Ni2Si (dinickel silicide) in Pnma, orthorhombic, vacancy-mediated Zn diffusion, substitutional on the Ni site, paired with a Ni vacancy, b < a < c setting
functional: DFT (r2SCAN)
remark: not checked against measurements; activation energies built on it missed their lab check
migration barrier (along [010]): 1.22 eV
upper bound on the migration barrier (in all three dimensions): 1.40 eV
top of the highest hop in which the guest moves (above the lowest guest-vacancy pair): 1.17 eV

H/Si0.5Ge0.5(100)-(2×1) at a coverage of one H on each dimer atom, etch step (*Ge)(*Si)GeF2 + HF(g) → (*Ge)GeF3 + *SiH (HF breaking the Ge-Si back bond; once the site has reacted with 1 HF), the Ge whose 2.39 Å bond is severed, initially bonded to F (1.75, 1.77 Å), Si (2.39 Å) and Ge (2.43 Å), simulation cell of 1.22 nm²
functional: transition-state theory on HSE06-D3(BJ)//r²SCAN+rVV10 with a ωB97M-V cluster correction
remark: r2SCAN+rVV10 missed its lab check on barriers; one random arrangement of the alloy
log10 of the rate of crossing the barrier in s⁻¹ (from the gas at 1 Torr, per free site, 25 °C): -26.1
log10 of the rate of crossing the barrier in s⁻¹ (from the gas at 1 Torr, per free site, 250 °C): -13.6
log10 of the rate of crossing the barrier in s⁻¹ (from the gas at 1 Torr, per free site, 600 °C): -6.8
log10 of the rate constant of crossing the barrier in s⁻¹ (from the adsorbed state, 25 °C): -22.4
log10 of the rate constant of crossing the barrier in s⁻¹ (from the adsorbed state, 250 °C): -7.5
log10 of the rate constant of crossing the barrier in s⁻¹ (from the adsorbed state, 600 °C): 0.4

3-atom Sn nanocluster on the Si(100)-(2×1) surface whose dimer atoms are each terminated by one H, without surface reaction
functional: rev-vdW-DF2
remark: the same calculation in r2SCAN+rVV10 missed its lab check; rests on an intact structure that is metastable against reacting with the surface; the heaped form may be barely stable, or a saddle
energy of the heaped or upright form less the flat-lying form: -0.50 eV

GaN (gallium mononitride), Ga-site B next to N-site O, charge +1, Cs symmetry, local vibrational mode: the highest of 10
functional: DFT (r2SCAN)
harmonic wavenumber: 929 cm-1
harmonic wavenumber (¹⁰B in place of ¹¹B at the defect's B): 960 cm-1

bare Ir(111), ordered monolayer of the phosphonic acid C6H6F9O3P (R-PO(OH)2 → RPO3H* + ½ H2, R = 1H,1H,2H,2H-perfluorohexyl), 2.62 molecules per nm², 1 per cell
functional: optB88-vdW on rev-vdW-DF2 geometries
remark: not checked against measurements; a thicker slab probably binds a little more strongly
reaction energy per molecule (from the uncoated surface and the gas, negative if favourable): -1.85 eV

MgO (magnesium monoxide), O-site F next to O-site F, charge +1, spin 1/2, about D2h symmetry, nucleus: O with 6 Mg at 2.09 to 2.12 Å, 3.64 Å from the atom with the most spin, mean of 8 alike
functional: r²SCAN on HSE06 geometries
remark: this charge is never the stable one; in a test radical the isotropic part was over 25% off the all-electron value
isotropic ¹⁷O hyperfine coupling a: -15.2 MHz
axial ¹⁷O hyperfine coupling b (A∥ = a + 2b): -0.30 MHz

product complex of the gas-phase ligand exchange Hf(N(CH3)2)3Cp + Al(CH3)3 → Hf(N(CH3)2)2(CH3)Cp + Al(N(CH3)2)(CH3)2, singlet state
functional: PW6B95-D3(BJ)//ωB97X-D3(BJ)
remark: not checked against measurements
enthalpy at 298 K relative to the separated reactants: -136.8 kJ/mol

(0001) surface of LaF3, ligand transfer F* + SnCl4 → Cl* + SnFCl3, which hands Cl to a top La atom (originally bonded to 9 F), surface area of 1.33 nm² per cell
functional: rev-vdW-DF2//r²SCAN+rVV10
remark: r2SCAN+rVV10 missed its lab check on barriers; a lower path may exist
activation barrier (from the adsorbed state): 1.04 eV
transition-state energy (relative to the separated reactants): 0.09 eV
reverse barrier (from the adsorbed products): 0.79 eV
overall barrier (largest rise from any state to a later one, desorption included): 1.18 eV

Ti3SiC2 in P63/mmc, Cr migration by the vacancy mechanism, on Si's site, paired with a vacancy of Si
functional: RPBE on r²SCAN geometries
remark: the same calculation in r2SCAN missed its lab check
activation energy of diffusion at a fixed vacancy concentration: 0.76 eV

a-SiO2/a-InGaZnO4 stack, O atom (bonded to 3 Si at 1.76 to 1.81 Å; 4.7 Å from the defect's centre; 5.7 Å into the amorphous SiO2 from the other interface) at an O vacancy (charge +2; 3.0 Å into the amorphous SiO2 from the interface) in a stack
functional: r²SCAN ΔSCF on HSE06 geometries
remark: atoms' shifts narrowly missed their lab check; one small model of the interface; includes a wider rearrangement of the stack; atoms move off their sites; includes this model's interface dipole; not converged with the cell's size
core-level O 1s binding-energy shift (relative to the mean line inside the amorphous InGaZnO4 without the defect): 4.59 eV

ordered Hf0.5Zr0.5O2 in Pc, monoclinic, Hf-site Al next to Hf-site La, polar orthorhombic phase, Hf and Zr in alternate (001) planes, charge -1, spin 1/2, about C1 symmetry, nucleus: Zr with 7 O at 2.06 to 2.29 Å, 3.55 Å from the atom with the most spin
functional: hybrid DFT (HSE06)
remark: this charge is never the stable one; the isotropic part lacks core polarization
axial ⁹¹Zr hyperfine coupling b (A∥ = a + 2b): -0.44 MHz

GaN(0001) with an overlayer of Al2O3, N atom (bonded to 1 H at 1.01 Å and 3 Ga at 1.95 to 1.97 Å; bonded to the added H; 1.2 Å into the GaN from the interface at the Ga face (0001) of GaN) at interstitial H (charge +1; 2.2 Å into the GaN from the interface at the Ga face (0001) of GaN) in a stack
functional: HSE06 ΔSCF
remark: atoms' shifts narrowly missed their lab check; one small model of the interface; the glass has partly ordered
core-level N 1s binding-energy shift (relative to the mean line inside the GaN without the defect): 1.33 eV